Sr<sub>2</sub>SnS<sub>4</sub> (Ama2, orthorhombic), tin-on-sulfur antisite, site 8c at 0.05 0.27 0.16 / r2SCAN+rVV10 with HSE06 band edges / ε(-/2-) − E<sub>v</sub> 3.08 eV / E<sub>c</sub> − ε(-/2-) 0.53 eV
B2 CoGa (Pm-3m, cubic), (110)-oriented surface, CoGa termination above CoGa / r²SCAN / shift of the outer Co atoms toward the vacuum, relative to the slab midplane -0.02 angstrom / shift of the outer Ga atoms toward the vacuum, relative to the slab midplane 0.09 angstrom